According to DFT-r2SCAN, CaVOSe2 (C2/m) has an electrons per atom (filled shells, V 3d) of 3.4, a band centre from the Fermi level (filled shells, V 3d) of -2.38 eV, an electrons per atom (filled shells, O 2p) of 5.1, a band centre from the Fermi level (filled shells, O 2p) of -4.08 eV, an electrons per atom (filled shells, Se 4p) of 4.7 and a band centre from the Fermi level (filled shells, Se 4p) of -2.64 eV.
According to r2SCAN+U, Mn2VO4(OH) (Pnma) has a net moment of 0.00 μB per atom.
At the DFT-r2SCAN level, ScZrTi2P2 (I4mm) shows a plasma frequency of 2.63 eV, a rms Fermi velocity of 2.81 ×10⁵ m/s, a resistivity times mean free path of 21.3 ×10⁻¹⁶ Ω m², a lowest plasma frequency of 1.99 eV, a highest plasma frequency of 2.89 eV and a resistivity times mean free path along best axis of 18.1 ×10⁻¹⁶ Ω m².
At the r2SCAN+rVV10 shifted to the HSE06 gap level, C16H12Cl4N2O2 (C2/c) shows a calculated onset above band gap of 0.03 eV, an onset of direct absorption at 10 per μm of 2.81 eV, a direct absorption at 589 nm of 0.00 per μm and an efficiency of an ideal solar cell 0.5 μm thick by direct absorption of 11.8 %.
At the DFT-r2SCAN level, MgInGa2 (Cmcm) shows a states at the Fermi level of 0.36 per eV per atom.
According to r2SCAN+U, Li2FeO3 (C2) has an energy above hull of 0.0 meV/atom and a density of 3.81 g/cm³.
According to DFT-r2SCAN, Y2MnB6 (Pbam) has a field gradient Vzz (Mn) of 6.03 ×10²¹ V/m², a field gradient's asymmetry (Mn) of 0.68, a quadrupole coupling size (Mn) of 48.1 MHz and a highest NQR line (Mn) of 13.4 MHz.
According to r2SCAN+rVV10, GdYH2I4 (P-6m2) has a volume of 26.8 Å³ per atom.